Relaxed structures from a DFT study of the reaction O-H* + TiI4 → O-TiI3* + HI (first ligand exchange) on hydroxylated monoclinic HfO2(-111), with 2.3 terminal OH and 2.3 bridging OH per nm²

They can include metastable forms, forms that only their symmetry keeps from distorting, and reference structures, such as a clean host or a free molecule. Many lattices were held, and may come from another functional. Learned potentials proposed many of the starting structures, and made any amorphous part.

A slab (12 H, 36 Hf, 4 I, 78 O and 1 Ti atoms), relaxed in r2SCAN+rVV10 with the first 45 atoms held:
131
Lattice="11.8704 0 0 -4.9449 11.0328 0 0 0 27.5" pbc="T T F"
H 5.751 0.775 6.004
H 0.148 4.439 6
H 6.411 8.122 6.001
O 6.536 0.742 6.556
O 0.933 4.409 6.553
O 7.196 8.091 6.554
H 7.313 2.317 6.789
H 1.708 5.995 6.787
H -3.897 9.674 6.787
O 7.827 3.063 7.194
O 2.221 6.74 7.193
O -3.384 10.418 7.194
O 10.59 0.437 7.717
O 4.985 4.115 7.717
O -0.62 7.793 7.717
O 4.18 0.523 7.891
O -1.425 4.201 7.891
O 4.84 7.878 7.891
O 1.743 1.992 8.309
Hf 9.5 2.307 8.263
O 8.008 5.67 8.308
Hf 3.895 5.984 8.263
O 2.403 9.348 8.307
Hf -1.71 9.662 8.263
Hf 6.26 0.164 8.485
O 8.253 0.694 8.528
Hf 3.756 2.563 8.468
Hf 0.655 3.841 8.484
O 2.648 4.372 8.528
Hf -1.849 6.241 8.467
Hf 6.92 7.519 8.484
O -2.957 8.05 8.527
Hf 4.416 9.918 8.467
Hf 0.508 0.409 8.787
Hf 6.774 4.087 8.787
Hf 1.168 7.764 8.787
O 5.817 2.115 9.188
O 0.213 5.793 9.187
O 6.478 9.47 9.187
O -0.555 2.245 9.378
O 5.71 5.923 9.378
O 0.105 9.6 9.378
O 8.502 3.201 9.728
O 2.897 6.879 9.728
O -2.708 10.556 9.728
O 3.703 2.77 10.432
O -1.902 6.452 10.433
O 4.364 10.13 10.44
O 6.618 0.144 10.792
O 1.009 3.83 10.775
O 7.271 7.527 10.793
O 0.208 0.293 10.944
O 6.469 3.979 10.941
O 0.863 7.654 10.936
Hf 5.498 1.98 11.292
Hf -0.111 5.655 11.29
Hf 6.136 9.344 11.306
Hf -0.267 2.281 11.537
Hf 0.391 9.634 11.543
O 4.225 0.414 11.602
O -1.384 4.092 11.591
Hf 5.991 5.973 11.56
O 4.874 7.769 11.589
O 9.633 1.674 11.689
Hf 8.512 3.491 11.742
O 4.025 5.364 11.691
O -1.598 9.042 11.67
Hf -2.693 10.86 11.745
Hf 2.905 7.171 11.758
Hf 8.373 0.105 12.007
Hf 2.756 3.799 11.977
Hf -2.847 7.471 11.976
O 1.777 1.801 12.339
O 8.029 5.485 12.321
O 2.416 9.146 12.358
O 7.243 1.944 12.498
O 1.63 5.627 12.497
O -3.982 9.31 12.548
O 4.545 3.006 12.832
O -1.061 6.682 12.841
O 5.197 10.305 12.888
O -0.255 2.584 13.551
O 6.01 6.307 13.596
O 0.343 9.865 13.578
O 8.801 3.543 13.882
O 3.203 7.186 13.932
O -2.386 10.884 13.901
O 2.431 3.664 14.072
O -3.171 7.353 14.081
O 3.068 11.01 14.092
Hf 1.472 1.706 14.489
Hf 7.749 5.353 14.453
Hf 2.114 9.032 14.501
O 5.582 1.386 14.707
O -0.006 5.084 14.728
Hf -3.633 9.32 14.715
Hf 7.587 1.934 14.773
Hf 4.49 3.213 14.796
Hf 1.988 5.607 14.802
Hf -1.112 6.88 14.808
O 0.244 0.115 14.875
O 6.506 3.759 14.944
Hf 5.13 10.585 14.895
Hf -1.261 3.484 15.014
O 0.89 7.45 15.005
O 6.298 8.766 14.972
Hf -0.596 10.843 15.041
Hf 4.983 7.148 15.131
O 9.648 1.611 15.321
O 4.064 5.23 15.389
O -2.337 5.325 15.533
O -1.62 8.924 15.462
O 3.893 9.002 15.513
O 3.26 1.664 15.563
O 6.752 6.297 16.02
O 0.413 2.718 16.07
O 1.065 10.074 16.088
H 0.927 3.457 16.498
H 1.586 10.83 16.485
O 7.29 1.334 16.692
O 1.7 5.01 16.721
H 6.896 6.028 16.937
H -2.702 8.955 17.03
O -3.648 9.213 16.975
H 8.047 1.245 17.281
H 2.466 4.994 17.302
I 5.612 10.968 17.951
I 4.808 7.331 18.412
Ti 7.151 8.758 18.468
I 8.616 6.54 18.886
I -3.992 9.805 20.705

A slab (12 H, 36 Hf, 4 I, 78 O and 1 Ti atoms), relaxed in r2SCAN+rVV10 with the first 45 atoms held:
131
Lattice="11.8704 0 0 -4.9449 11.0328 0 0 0 27.5" pbc="T T F"
H 5.751 0.775 6.004
H 0.148 4.439 6
H 6.411 8.122 6.001
O 6.536 0.742 6.556
O 0.933 4.409 6.553
O 7.196 8.091 6.554
H 7.313 2.317 6.789
H 1.708 5.995 6.787
H -3.897 9.674 6.787
O 7.827 3.063 7.194
O 2.221 6.74 7.193
O -3.384 10.418 7.194
O 10.59 0.437 7.717
O 4.985 4.115 7.717
O -0.62 7.793 7.717
O 4.18 0.523 7.891
O -1.425 4.201 7.891
O 4.84 7.878 7.891
O 1.743 1.992 8.309
Hf 9.5 2.307 8.263
O 8.008 5.67 8.308
Hf 3.895 5.984 8.263
O 2.403 9.348 8.307
Hf -1.71 9.662 8.263
Hf 6.26 0.164 8.485
O 8.253 0.694 8.528
Hf 3.756 2.563 8.468
Hf 0.655 3.841 8.484
O 2.648 4.372 8.528
Hf -1.849 6.241 8.467
Hf 6.92 7.519 8.484
O -2.957 8.05 8.527
Hf 4.416 9.918 8.467
Hf 0.508 0.409 8.787
Hf 6.774 4.087 8.787
Hf 1.168 7.764 8.787
O 5.817 2.115 9.188
O 0.213 5.793 9.187
O 6.478 9.47 9.187
O -0.555 2.245 9.378
O 5.71 5.923 9.378
O 0.105 9.6 9.378
O 8.502 3.201 9.728
O 2.897 6.879 9.728
O -2.708 10.556 9.728
O 3.71 2.78 10.428
O -1.914 6.438 10.429
O 4.369 10.134 10.446
O 6.629 0.149 10.8
O 1.001 3.825 10.774
O 7.269 7.521 10.791
O 6.476 3.988 10.94
O 0.86 7.653 10.931
O 0.204 0.294 10.951
Hf 5.506 1.984 11.29
Hf -0.112 5.645 11.282
Hf 6.137 9.347 11.306
Hf 0.394 9.638 11.529
O 4.226 0.419 11.574
Hf -0.273 2.286 11.592
O -1.385 4.088 11.602
Hf 5.992 5.973 11.558
O 4.873 7.763 11.593
O 9.633 1.667 11.71
O 4.032 5.366 11.704
Hf 2.897 7.163 11.747
O -1.598 9.047 11.669
Hf -2.696 10.872 11.731
Hf 8.522 3.489 11.755
Hf 8.374 0.102 12.022
Hf 2.75 3.797 11.969
Hf -2.846 7.477 11.959
O 1.776 1.809 12.322
O 8.024 5.481 12.349
O 2.429 9.135 12.344
O 7.251 1.966 12.502
O 1.619 5.615 12.482
O -3.981 9.312 12.541
O 4.549 3.01 12.818
O -1.063 6.688 12.817
O 5.213 10.254 12.923
O 0.377 9.903 13.545
O -0.274 2.564 13.608
O 6.04 6.363 13.623
O 8.811 3.573 13.942
O 3.155 7.144 13.911
O -2.355 10.907 13.874
O 2.43 3.648 14.058
O -3.195 7.381 14.064
O 3.046 11.022 14.081
Hf 1.447 1.707 14.474
Hf 7.768 5.372 14.465
Hf 2.109 9.044 14.474
O 5.608 1.41 14.656
O -0.029 5.068 14.747
Hf -3.496 9.334 14.69
O 0.257 0.04 14.829
Hf 7.602 1.955 14.792
Hf 4.489 3.193 14.779
Hf 1.94 5.567 14.813
Hf -1.089 6.908 14.772
Hf 5.141 10.643 14.915
O 6.501 3.813 14.998
O 0.905 7.444 15.001
Hf -0.557 10.878 15.019
Hf 4.859 7.068 15.076
O 9.661 1.55 15.235
Hf -1.294 3.514 15.207
O 4.068 5.2 15.326
O -1.526 8.946 15.324
O 6.405 8.651 15.414
O 3.946 8.996 15.362
O 3.283 1.654 15.546
O -2.346 5.453 15.483
O 0.492 2.666 16.052
O 1.087 10.084 16.064
O 6.746 6.357 16.237
H 1.619 10.834 16.477
H 0.972 3.353 16.577
O 7.266 1.288 16.667
O 1.729 4.973 16.72
O -3.528 9.236 16.831
H 6.63 5.65 16.893
H 7.931 1.46 17.349
H 2.463 5.044 17.34
Ti 6.728 8.283 17.286
H -2.716 9.087 17.328
I 9.662 3.504 17.988
I 5.633 10.661 18.003
I 4.25 7.161 18.082
I 8.044 7.225 19.297

A slab (12 H, 36 Hf, 4 I, 78 O and 1 Ti atoms), relaxed in r2SCAN+rVV10 with the first 45 atoms held:
131
Lattice="11.8704 0 0 -4.9449 11.0328 0 0 0 27.5" pbc="T T F"
H 5.751 0.775 6.004
H 0.148 4.439 6
H 6.411 8.122 6.001
O 6.536 0.742 6.556
O 0.933 4.409 6.553
O 7.196 8.091 6.554
H 7.313 2.317 6.789
H 1.708 5.995 6.787
H -3.897 9.674 6.787
O 7.827 3.063 7.194
O 2.221 6.74 7.193
O -3.384 10.418 7.194
O 10.59 0.437 7.717
O 4.985 4.115 7.717
O -0.62 7.793 7.717
O 4.18 0.523 7.891
O -1.425 4.201 7.891
O 4.84 7.878 7.891
O 1.743 1.992 8.309
Hf 9.5 2.307 8.263
O 8.008 5.67 8.308
Hf 3.895 5.984 8.263
O 2.403 9.348 8.307
Hf -1.71 9.662 8.263
Hf 6.26 0.164 8.485
O 8.253 0.694 8.528
Hf 3.756 2.563 8.468
Hf 0.655 3.841 8.484
O 2.648 4.372 8.528
Hf -1.849 6.241 8.467
Hf 6.92 7.519 8.484
O -2.957 8.05 8.527
Hf 4.416 9.918 8.467
Hf 0.508 0.409 8.787
Hf 6.774 4.087 8.787
Hf 1.168 7.764 8.787
O 5.817 2.115 9.188
O 0.213 5.793 9.187
O 6.478 9.47 9.187
O -0.555 2.245 9.378
O 5.71 5.923 9.378
O 0.105 9.6 9.378
O 8.502 3.201 9.728
O 2.897 6.879 9.728
O -2.708 10.556 9.728
O 3.711 2.779 10.427
O -1.913 6.441 10.43
O 4.371 10.14 10.448
O 6.631 0.152 10.801
O 1.003 3.827 10.77
O 7.269 7.52 10.792
O 0.203 0.292 10.948
O 6.476 3.986 10.941
O 0.86 7.655 10.932
Hf 5.507 1.981 11.29
Hf -0.114 5.648 11.282
Hf 6.133 9.348 11.316
Hf 0.394 9.642 11.529
O 4.222 0.42 11.567
Hf -0.272 2.284 11.566
O -1.386 4.09 11.596
Hf 5.996 5.971 11.554
O 4.872 7.764 11.588
O 9.635 1.672 11.717
O 4.03 5.365 11.702
Hf 2.898 7.168 11.745
O -1.597 9.045 11.676
Hf -2.696 10.866 11.734
Hf 8.516 3.498 11.76
Hf 8.383 0.101 12.03
Hf 2.753 3.797 11.966
Hf -2.849 7.47 11.969
O 1.767 1.808 12.321
O 2.427 9.144 12.345
O 8.022 5.483 12.362
O 7.25 1.963 12.507
O 1.62 5.616 12.481
O -3.982 9.306 12.545
O 4.545 2.999 12.823
O -1.064 6.681 12.824
O 5.214 10.255 12.939
O 0.384 9.932 13.543
O -0.273 2.585 13.586
O 6.034 6.356 13.602
O 8.811 3.572 13.939
O 3.15 7.161 13.898
O -2.36 10.913 13.875
O 8.012 0.001 14.098
O 2.422 3.65 14.054
O -3.181 7.373 14.077
Hf 1.462 1.708 14.472
Hf 7.737 5.392 14.513
Hf 2.104 9.049 14.476
O 5.61 1.417 14.7
O -0.027 5.077 14.729
Hf -3.527 9.337 14.697
O 0.263 0.072 14.829
Hf 7.602 1.954 14.788
Hf 4.491 3.204 14.783
Hf 1.951 5.583 14.786
Hf -1.103 6.903 14.781
O 6.5 3.807 14.98
O 0.894 7.45 14.993
Hf 5.149 10.628 14.964
Hf -0.568 10.875 15.022
Hf -1.272 3.503 15.113
Hf 4.876 7.092 15.054
O 9.667 1.587 15.315
O 4.061 5.215 15.297
O 6.363 8.714 15.334
O -1.523 8.954 15.318
O 3.918 8.992 15.385
O 3.275 1.662 15.548
O -2.345 5.41 15.543
O 0.473 2.683 16.053
O 1.081 10.087 16.071
O 6.781 6.428 16.161
H 0.98 3.406 16.514
H 1.61 10.839 16.473
O 7.303 1.317 16.689
O 1.72 4.969 16.697
O -3.541 9.045 16.808
Ti 6.799 7.914 17.177
H 8.044 1.263 17.302
H 2.469 5.027 17.301
H -2.709 8.918 17.278
I 5.656 10.58 17.972
I 4.319 7.087 18.097
I 9.993 3.504 18.245
H 9.195 4.952 18.457
I 8.213 7.045 19.303

A slab (12 H, 36 Hf, 4 I, 78 O and 1 Ti atoms), relaxed in r2SCAN+rVV10 with the first 45 atoms held:
131
Lattice="11.8704 0 0 -4.9449 11.0328 0 0 0 27.5" pbc="T T F"
H 5.751 0.775 6.004
H 0.148 4.439 6
H 6.411 8.122 6.001
O 6.536 0.742 6.556
O 0.933 4.409 6.553
O 7.196 8.091 6.554
H 7.313 2.317 6.789
H 1.708 5.995 6.787
H -3.897 9.674 6.787
O 7.827 3.063 7.194
O 2.221 6.74 7.193
O -3.384 10.418 7.194
O 10.59 0.437 7.717
O 4.985 4.115 7.717
O -0.62 7.793 7.717
O 4.18 0.523 7.891
O -1.425 4.201 7.891
O 4.84 7.878 7.891
O 1.743 1.992 8.309
Hf 9.5 2.307 8.263
O 8.008 5.67 8.308
Hf 3.895 5.984 8.263
O 2.403 9.348 8.307
Hf -1.71 9.662 8.263
Hf 6.26 0.164 8.485
O 8.253 0.694 8.528
Hf 3.756 2.563 8.468
Hf 0.655 3.841 8.484
O 2.648 4.372 8.528
Hf -1.849 6.241 8.467
Hf 6.92 7.519 8.484
O -2.957 8.05 8.527
Hf 4.416 9.918 8.467
Hf 0.508 0.409 8.787
Hf 6.774 4.087 8.787
Hf 1.168 7.764 8.787
O 5.817 2.115 9.188
O 0.213 5.793 9.187
O 6.478 9.47 9.187
O -0.555 2.245 9.378
O 5.71 5.923 9.378
O 0.105 9.6 9.378
O 8.502 3.201 9.728
O 2.897 6.879 9.728
O -2.708 10.556 9.728
O 3.7 2.78 10.437
O -1.903 6.439 10.43
O 4.36 10.114 10.433
O 6.608 0.15 10.786
O 1.014 3.831 10.79
O 7.271 7.516 10.79
O 0.206 0.297 10.943
O 6.468 3.982 10.944
O 0.86 7.649 10.932
Hf 5.486 1.992 11.305
Hf -0.102 5.65 11.287
Hf 6.146 9.334 11.285
Hf 0.384 9.633 11.535
O 4.219 0.415 11.596
Hf -0.268 2.289 11.563
O -1.38 4.089 11.597
Hf 5.991 5.967 11.579
O 4.882 7.766 11.605
O 9.632 1.668 11.681
Hf 8.518 3.48 11.743
O 4.031 5.366 11.71
O -1.606 9.044 11.662
Hf -2.699 10.87 11.742
Hf 2.906 7.173 11.755
Hf 8.353 0.112 11.974
Hf 2.765 3.793 12.005
Hf -2.844 7.472 11.962
O 1.76 1.806 12.348
O 8.039 5.468 12.325
O 2.41 9.146 12.338
O 7.242 1.951 12.495
O 1.64 5.633 12.51
O -3.99 9.314 12.534
O -1.05 6.691 12.82
O 4.535 2.989 12.86
O 5.205 10.309 12.852
O -0.286 2.571 13.592
O 6.043 6.307 13.631
O 0.337 9.866 13.564
O 8.827 3.522 13.908
O 3.216 7.227 13.94
O -2.404 10.884 13.884
O 3.058 11.017 14.036
O 2.42 3.647 14.098
O -3.188 7.357 14.053
Hf 7.768 5.331 14.43
Hf 1.453 1.702 14.502
Hf 2.103 9.054 14.49
O 5.587 1.376 14.723
Hf -3.605 9.308 14.692
Hf 7.593 1.91 14.786
O 0 5.073 14.759
Hf 1.993 5.6 14.813
Hf -1.092 6.909 14.776
Hf 5.143 10.589 14.804
O 0.24 0.092 14.931
Hf 4.486 3.2 14.859
O 6.522 3.751 14.908
O 0.909 7.448 14.993
O 6.312 8.734 15.01
Hf -0.607 10.838 15.039
Hf -1.273 3.493 15.101
Hf 4.944 7.173 15.122
O 9.669 1.532 15.337
O 4.087 5.246 15.295
O -1.634 8.927 15.424
O -2.32 5.405 15.452
O 3.899 9.075 15.497
O 3.243 1.622 15.56
O 0.425 2.702 16.102
O 1.039 10.041 16.073
O 6.826 6.148 16.215
H 0.949 3.44 16.521
H 1.585 10.801 16.471
O 7.295 1.13 16.645
O 1.751 4.986 16.72
O -3.76 9.244 16.932
H 8.001 1.194 17.296
H 2.52 4.96 17.302
H 7.276 8.955 17.335
H -3.05 8.827 17.442
Ti 6.743 5.545 17.843
I 8.882 3.759 18.026
I 5.021 3.482 18.111
I 4.542 7.311 18.137
I 8.024 7.069 19.622

A slab (12 H, 36 Hf, 4 I, 78 O and 1 Ti atoms), relaxed in r2SCAN+rVV10 with the first 45 atoms held:
131
Lattice="11.8704 0 0 -4.9449 11.0328 0 0 0 27.5" pbc="T T F"
H 5.751 0.775 6.004
H 0.148 4.439 6
H 6.411 8.122 6.001
O 6.536 0.742 6.556
O 0.933 4.409 6.553
O 7.196 8.091 6.554
H 7.313 2.317 6.789
H 1.708 5.995 6.787
H -3.897 9.674 6.787
O 7.827 3.063 7.194
O 2.221 6.74 7.193
O -3.384 10.418 7.194
O 10.59 0.437 7.717
O 4.985 4.115 7.717
O -0.62 7.793 7.717
O 4.18 0.523 7.891
O -1.425 4.201 7.891
O 4.84 7.878 7.891
O 1.743 1.992 8.309
Hf 9.5 2.307 8.263
O 8.008 5.67 8.308
Hf 3.895 5.984 8.263
O 2.403 9.348 8.307
Hf -1.71 9.662 8.263
Hf 6.26 0.164 8.485
O 8.253 0.694 8.528
Hf 3.756 2.563 8.468
Hf 0.655 3.841 8.484
O 2.648 4.372 8.528
Hf -1.849 6.241 8.467
Hf 6.92 7.519 8.484
O -2.957 8.05 8.527
Hf 4.416 9.918 8.467
Hf 0.508 0.409 8.787
Hf 6.774 4.087 8.787
Hf 1.168 7.764 8.787
O 5.817 2.115 9.188
O 0.213 5.793 9.187
O 6.478 9.47 9.187
O -0.555 2.245 9.378
O 5.71 5.923 9.378
O 0.105 9.6 9.378
O 8.502 3.201 9.728
O 2.897 6.879 9.728
O -2.708 10.556 9.728
O 3.701 2.78 10.437
O -1.903 6.439 10.43
O 4.361 10.115 10.433
O 6.608 0.15 10.786
O 1.014 3.832 10.79
O 7.271 7.516 10.789
O 0.206 0.297 10.942
O 6.468 3.982 10.944
O 0.861 7.649 10.932
Hf 5.486 1.992 11.305
Hf -0.102 5.65 11.287
Hf 6.146 9.334 11.284
Hf 0.384 9.633 11.534
O 4.219 0.415 11.596
Hf -0.267 2.289 11.563
O -1.38 4.09 11.598
Hf 5.992 5.967 11.578
O 4.882 7.766 11.604
O 9.632 1.668 11.682
Hf 8.518 3.48 11.743
O 4.032 5.366 11.71
O -1.606 9.044 11.662
Hf -2.699 10.87 11.741
Hf 2.906 7.173 11.754
Hf 8.354 0.112 11.975
Hf 2.765 3.793 12.005
Hf -2.844 7.472 11.961
O 1.76 1.806 12.348
O 8.04 5.468 12.325
O 2.411 9.146 12.337
O 7.243 1.952 12.494
O 1.641 5.633 12.51
O -3.991 9.314 12.534
O -1.051 6.691 12.819
O 4.535 2.989 12.86
O 5.204 10.307 12.853
O -0.286 2.572 13.592
O 6.045 6.31 13.63
O 0.337 9.865 13.564
O 8.828 3.523 13.909
O 3.217 7.228 13.94
O -2.403 10.883 13.884
O 3.058 11.017 14.036
O 2.42 3.647 14.096
O -3.187 7.358 14.053
Hf 7.769 5.332 14.43
Hf 1.454 1.703 14.502
Hf 2.104 9.055 14.489
O 5.588 1.376 14.722
Hf -3.606 9.309 14.691
Hf 7.593 1.911 14.785
O 0 5.073 14.756
Hf 1.993 5.601 14.81
Hf -1.092 6.909 14.774
Hf 5.143 10.589 14.804
O 0.241 0.093 14.929
Hf 4.486 3.201 14.859
O 6.522 3.751 14.907
O 0.909 7.448 14.992
O 6.313 8.734 15.013
Hf -0.605 10.838 15.038
Hf -1.272 3.493 15.101
Hf 4.946 7.174 15.122
O 9.669 1.532 15.337
O 4.087 5.245 15.291
O -1.633 8.926 15.425
O -2.32 5.406 15.452
O 3.899 9.075 15.497
O 3.243 1.622 15.559
O 0.426 2.704 16.101
O 1.039 10.042 16.073
O 6.821 6.148 16.213
H 0.951 3.443 16.518
H 1.584 10.803 16.469
O 7.295 1.133 16.645
O 1.751 4.982 16.716
O -3.74 9.254 16.935
H 8.004 1.189 17.293
H 2.518 4.954 17.301
H -3.001 8.851 17.413
H 7.319 8.949 17.371
Ti 6.731 5.54 17.839
I 8.876 3.76 18.027
I 5.019 3.469 18.107
I 4.523 7.294 18.132
I 8.004 7.064 19.619

A slab (12 H, 36 Hf, 4 I, 78 O and 1 Ti atoms), relaxed in r2SCAN+rVV10 with the first 45 atoms held:
131
Lattice="11.8704 0 0 -4.9449 11.0328 0 0 0 27.5" pbc="T T F"
H 5.751 0.775 6.004
H 0.148 4.439 6
H 6.411 8.122 6.001
O 6.536 0.742 6.556
O 0.933 4.409 6.553
O 7.196 8.091 6.554
H 7.313 2.317 6.789
H 1.708 5.995 6.787
H -3.897 9.674 6.787
O 7.827 3.063 7.194
O 2.221 6.74 7.193
O -3.384 10.418 7.194
O 10.59 0.437 7.717
O 4.985 4.115 7.717
O -0.62 7.793 7.717
O 4.18 0.523 7.891
O -1.425 4.201 7.891
O 4.84 7.878 7.891
O 1.743 1.992 8.309
Hf 9.5 2.307 8.263
O 8.008 5.67 8.308
Hf 3.895 5.984 8.263
O 2.403 9.348 8.307
Hf -1.71 9.662 8.263
Hf 6.26 0.164 8.485
O 8.253 0.694 8.528
Hf 3.756 2.563 8.468
Hf 0.655 3.841 8.484
O 2.648 4.372 8.528
Hf -1.849 6.241 8.467
Hf 6.92 7.519 8.484
O -2.957 8.05 8.527
Hf 4.416 9.918 8.467
Hf 0.508 0.409 8.787
Hf 6.774 4.087 8.787
Hf 1.168 7.764 8.787
O 5.817 2.115 9.188
O 0.213 5.793 9.187
O 6.478 9.47 9.187
O -0.555 2.245 9.378
O 5.71 5.923 9.378
O 0.105 9.6 9.378
O 8.502 3.201 9.728
O 2.897 6.879 9.728
O -2.708 10.556 9.728
O 3.7 2.783 10.439
O -1.902 6.437 10.428
O 4.361 10.115 10.432
O 6.608 0.149 10.786
O 1.016 3.831 10.793
O 7.27 7.517 10.788
O 0.208 0.299 10.943
O 6.466 3.98 10.944
O 0.861 7.649 10.932
Hf 5.485 1.993 11.306
Hf -0.099 5.649 11.286
Hf 6.146 9.335 11.284
Hf 0.385 9.633 11.536
O 4.22 0.414 11.595
Hf -0.267 2.289 11.568
O -1.379 4.088 11.598
Hf 5.99 5.967 11.576
O 4.881 7.765 11.603
O 9.634 1.668 11.683
Hf 8.519 3.478 11.741
O 4.029 5.365 11.713
O -1.604 9.044 11.661
Hf -2.698 10.869 11.74
Hf 2.905 7.171 11.756
Hf 8.353 0.111 11.974
Hf 2.763 3.795 12.014
Hf -2.845 7.473 11.955
O 8.041 5.467 12.315
O 2.41 9.144 12.338
O 1.764 1.807 12.351
O 7.244 1.95 12.494
O 1.637 5.633 12.517
O -3.989 9.316 12.53
O -1.049 6.687 12.814
O 5.204 10.309 12.849
O 4.53 2.985 12.863
O -0.278 2.573 13.599
O 6.045 6.307 13.625
O 0.336 9.862 13.566
O 8.836 3.521 13.906
O 3.217 7.229 13.945
O -2.4 10.882 13.883
O -3.187 7.361 14.041
O 3.057 11.011 14.036
O 2.415 3.648 14.118
Hf 7.77 5.329 14.417
Hf 1.461 1.693 14.496
Hf 2.107 9.054 14.491
O 5.592 1.37 14.725
Hf -3.604 9.306 14.691
Hf 7.598 1.906 14.786
O 0 5.076 14.795
Hf 2.003 5.607 14.83
Hf -1.095 6.916 14.764
Hf 5.144 10.582 14.802
O 0.243 0.088 14.929
Hf 4.493 3.199 14.862
O 6.529 3.744 14.895
O 0.906 7.45 14.99
O 6.311 8.728 14.994
Hf -0.603 10.836 15.042
Hf -1.279 3.497 15.108
Hf 4.949 7.166 15.124
O 9.676 1.523 15.323
O 4.102 5.235 15.275
O -2.323 5.415 15.437
O -1.638 8.924 15.426
O 3.9 9.07 15.505
O 3.247 1.619 15.564
O 0.437 2.686 16.111
O 1.04 10.037 16.078
O 6.845 6.137 16.199
H 1.587 10.796 16.474
O 7.3 1.129 16.645
H 0.987 3.364 16.556
O 1.874 5.187 16.784
O -3.796 9.226 16.927
H 8 1.209 17.301
H 7.217 8.951 17.289
H 1.164 5.478 17.363
H -3.12 8.789 17.469
Ti 6.793 5.554 17.834
I 9.002 3.715 17.969
I 5.11 3.511 18.114
I 4.669 7.356 18.155
I 8.193 7.022 19.581

A slab (12 H, 36 Hf, 4 I, 78 O and 1 Ti atoms), relaxed in r2SCAN+rVV10 with the first 45 atoms held:
131
Lattice="11.8704 0 0 -4.9449 11.0328 0 0 0 27.5" pbc="T T F"
H 5.751 0.775 6.004
H 0.148 4.439 6
H 6.411 8.122 6.001
O 6.536 0.742 6.556
O 0.933 4.409 6.553
O 7.196 8.091 6.554
H 7.313 2.317 6.789
H 1.708 5.995 6.787
H -3.897 9.674 6.787
O 7.827 3.063 7.194
O 2.221 6.74 7.193
O -3.384 10.418 7.194
O 10.59 0.437 7.717
O 4.985 4.115 7.717
O -0.62 7.793 7.717
O 4.18 0.523 7.891
O -1.425 4.201 7.891
O 4.84 7.878 7.891
O 1.743 1.992 8.309
Hf 9.5 2.307 8.263
O 8.008 5.67 8.308
Hf 3.895 5.984 8.263
O 2.403 9.348 8.307
Hf -1.71 9.662 8.263
Hf 6.26 0.164 8.485
O 8.253 0.694 8.528
Hf 3.756 2.563 8.468
Hf 0.655 3.841 8.484
O 2.648 4.372 8.528
Hf -1.849 6.241 8.467
Hf 6.92 7.519 8.484
O -2.957 8.05 8.527
Hf 4.416 9.918 8.467
Hf 0.508 0.409 8.787
Hf 6.774 4.087 8.787
Hf 1.168 7.764 8.787
O 5.817 2.116 9.188
O 0.213 5.793 9.187
O 6.478 9.47 9.187
O -0.556 2.245 9.378
O 5.71 5.923 9.378
O 0.104 9.6 9.378
O 8.502 3.201 9.728
O 2.897 6.879 9.728
O -2.708 10.556 9.728
O 3.7 2.78 10.437
O -1.903 6.439 10.43
O 4.361 10.115 10.433
O 6.608 0.149 10.785
O 1.014 3.831 10.789
O 7.271 7.516 10.79
O 0.206 0.297 10.942
O 6.469 3.982 10.944
O 0.861 7.649 10.932
Hf 5.486 1.992 11.305
Hf -0.102 5.65 11.287
Hf 6.146 9.335 11.285
Hf 0.384 9.633 11.535
O 4.219 0.415 11.595
Hf -0.268 2.288 11.562
O -1.381 4.089 11.597
Hf 5.991 5.967 11.578
O 4.882 7.766 11.603
O 9.632 1.668 11.681
Hf 8.518 3.48 11.743
O 4.032 5.366 11.71
O -1.606 9.044 11.662
Hf -2.699 10.87 11.741
Hf 2.906 7.173 11.755
Hf 8.353 0.112 11.975
Hf 2.765 3.793 12.004
Hf -2.844 7.471 11.962
O 1.76 1.806 12.347
O 8.039 5.468 12.325
O 2.411 9.146 12.338
O 7.242 1.951 12.494
O 1.64 5.633 12.51
O -3.991 9.314 12.534
O -1.051 6.691 12.82
O 4.535 2.988 12.859
O 5.205 10.308 12.853
O -0.286 2.572 13.59
O 6.044 6.311 13.63
O 0.338 9.866 13.564
O 8.827 3.523 13.908
O 3.216 7.228 13.94
O -2.403 10.883 13.883
O 3.059 11.017 14.037
O 2.419 3.646 14.096
O -3.187 7.358 14.054
Hf 7.768 5.332 14.43
Hf 1.454 1.702 14.501
Hf 2.104 9.054 14.49
O 5.588 1.376 14.723
Hf -3.606 9.309 14.691
Hf 7.593 1.911 14.786
O 0 5.073 14.756
Hf 1.993 5.6 14.811
Hf -1.091 6.908 14.775
Hf 5.143 10.589 14.805
O 0.239 0.094 14.926
Hf 4.486 3.201 14.858
O 6.522 3.751 14.905
O 0.909 7.448 14.993
O 6.314 8.735 15.016
Hf -0.605 10.838 15.038
Hf -1.272 3.492 15.099
Hf 4.946 7.174 15.123
O 9.67 1.533 15.339
O 4.087 5.245 15.289
O -1.633 8.926 15.425
O -2.32 5.404 15.452
O 3.9 9.075 15.497
O 3.243 1.622 15.559
O 0.425 2.701 16.101
O 1.04 10.042 16.074
O 6.817 6.149 16.213
H 0.95 3.44 16.518
H 1.586 10.801 16.471
O 7.298 1.135 16.646
O 1.749 4.981 16.717
O -3.729 9.275 16.937
H 8.006 1.199 17.295
H 2.515 4.956 17.302
H -2.986 8.868 17.406
H 7.335 8.977 17.386
Ti 6.727 5.545 17.841
I 8.874 3.775 18.038
I 5.02 3.465 18.1
I 4.508 7.284 18.131
I 7.988 7.085 19.615
